Calculated properties

DFT-PBE predicts that Sn2FeNaO6 (C2/c, No. 15) (non-spin-polarized) (remark: doubtful: it includes the strain energy of another functional's geometry) has a total energy with respect to the ferromagnetically initialised solution of 1065 meV per Fe atom.
DFT (LDA) gives FeB2N3 (R32) (spins alternating (10-10) planes) (remark: doubtful: it includes the strain energy of another functional's geometry) a total energy with respect to the ferromagnetically initialised solution of -48.83 meV per Fe atom.
SCAN predicts that Fe2BiAsO6 (R3) (no spin) (remark: doubtful: it includes the strain energy of another functional's geometry) has a total energy with respect to the ferromagnetically initialised solution of 731.5 meV per Fe atom.
DFT-PBEsol gives wolframite-type iron tungstate (non-spin-polarized) (remark: doubtful: it includes the strain energy of another functional's geometry) a total energy with respect to the ferromagnetically initialised solution of 511.5 meV per Fe atom.
LDA (VWN) gives D03 Fe3Ga (Fm-3m) (no spin) (remark: doubtful: it includes the strain energy of another functional's geometry) a total energy with respect to the ferromagnetically initialised solution of 186.0 meV per Fe atom.
SCAN predicts that Fe2CsSiAs (I4mm, No. 107) (ferromagnetic (100) planes stacked antiferromagnetically) (remark: doubtful: it includes the strain energy of another functional's geometry) has a total energy with respect to the ferromagnetically initialised solution of -93.91 meV per Fe atom.
revPBE gives alpha-FeSO4 (Cmcm) (spins alternating (010) planes) (remark: doubtful: it includes the strain energy of another functional's geometry) a total energy with respect to the ferromagnetically initialised solution of -16.01 meV per Fe atom.
DFT (r2SCAN) predicts that antiperovskite GaFe3C (non-spin-polarized) has a total energy with respect to the ferromagnetically initialised solution of 316.1 meV per Fe atom.
MS2 predicts that Sc2FeO3S (P-6m2) (spins alternating (0001) planes) (remark: doubtful: it includes the strain energy of another functional's geometry) has a total energy with respect to the ferromagnetically initialised solution of -1.03 meV per Fe atom.
DFT (LDA) gives FeSrCO2 (P4/mmm, No. 123) (non-spin-polarized) (remark: doubtful: it includes the strain energy of another functional's geometry) a total energy with respect to the ferromagnetically initialised solution of 181.1 meV per Fe atom.
revPBE predicts that hexagonal SnFe3 (non-spin-polarized) (remark: doubtful: it includes the strain energy of another functional's geometry) has a total energy with respect to the ferromagnetically initialised solution of 524.0 meV per Fe atom.
WC predicts that L10 iron palladium (non-spin-polarized) (remark: doubtful: it includes the strain energy of another functional's geometry) has a total energy with respect to the ferromagnetically initialised solution of 710.1 meV per Fe atom.
LDA (VWN) predicts that Fe2PBr (P4mm) (no spin) (remark: doubtful: it includes the strain energy of another functional's geometry) has a total energy with respect to the ferromagnetically initialised solution of -151.5 meV per Fe atom.
DFT-PBE gives Fe3SnGe2 (P-6m2, No. 187) (ferromagnetic (0001) planes stacked antiferromagnetically) (remark: doubtful: it includes the strain energy of another functional's geometry) a total energy with respect to the ferromagnetically initialised solution of -10.49 meV per Fe atom.
vdW-DF predicts that lead iron tantalate (Fm-3m, No. 225) (non-spin-polarized) (remark: doubtful: it includes the strain energy of another functional's geometry) has a total energy with respect to the ferromagnetically initialised solution of 901.8 meV per Fe atom.
DFT (r2SCAN) gives FeLi2Te2 (P-4m2, No. 115) (non-spin-polarized) (remark: doubtful: it includes the strain energy of another functional's geometry) a total energy with respect to the ferromagnetically initialised solution of 1848 meV per Fe atom.
DFT-PBEsol predicts that Fe2Sr2OS2F2 (I4/mmm, No. 139) (ferromagnetic (101) planes stacked antiferromagnetically) (remark: doubtful: it includes the strain energy of another functional's geometry) has a total energy with respect to the ferromagnetically initialised solution of 42.66 meV per Fe atom.
DFT-PBEsol predicts that Fe2ZnSe4 (Fd-3m, No. 227) (non-spin-polarized) (remark: doubtful: it includes the strain energy of another functional's geometry) has a total energy with respect to the ferromagnetically initialised solution of 26.60 meV per Fe atom.
SCAN predicts that AlFe3H (Pm-3m, No. 221) (non-spin-polarized) (remark: doubtful: it includes the strain energy of another functional's geometry) has a total energy with respect to the ferromagnetically initialised solution of 720.9 meV per Fe atom.
revPBE predicts that antiperovskite GaFe3N (ferromagnetic (111) planes stacked antiferromagnetically) (remark: doubtful: it includes the strain energy of another functional's geometry) has a total energy with respect to the ferromagnetically initialised solution of 52.81 meV per Fe atom.
DFT-PBE gives Fe2LuO4 (R-3m, No. 166) (ferromagnetic (10-10) planes stacked antiferromagnetically) (remark: doubtful: it includes the strain energy of another functional's geometry) a total energy with respect to the ferromagnetically initialised solution of -87.63 meV per Fe atom.
DFT (r2SCAN) gives SbFeO3 (R3c) (no spin) (remark: doubtful: it includes the strain energy of another functional's geometry) a total energy with respect to the ferromagnetically initialised solution of 548.0 meV per Fe atom.
DFT (r2SCAN) predicts that W2Fe4ZnSn (R-3m) (no spin) (remark: doubtful: it includes the strain energy of another functional's geometry) has a total energy with respect to the ferromagnetically initialised solution of 234.2 meV per Fe atom.
r2SCAN+rVV10 gives L12 Fe3Pd (non-spin-polarized) (remark: doubtful: it includes the strain energy of another functional's geometry) a total energy with respect to the ferromagnetically initialised solution of 1034 meV per Fe atom.
DFT (LDA) predicts that sodium ferrite (R-3m, No. 166) (non-spin-polarized) has a total energy with respect to the ferromagnetically initialised solution of 157.9 meV per Fe atom.
DFT (r2SCAN) gives BaPbFeBiO6 (F-43m) (no spin) (remark: doubtful: it includes the strain energy of another functional's geometry) a total energy with respect to the ferromagnetically initialised solution of 1967 meV per Fe atom.
DFT (r2SCAN) predicts that Fe4AsP (P21/m) (no spin) (remark: doubtful: it includes the strain energy of another functional's geometry) has a total energy with respect to the ferromagnetically initialised solution of 403.9 meV per Fe atom.
AM05 gives Fe2BiScO6 (R3, No. 146) (non-spin-polarized) (remark: doubtful: it includes the strain energy of another functional's geometry) a total energy with respect to the ferromagnetically initialised solution of 365.9 meV per Fe atom.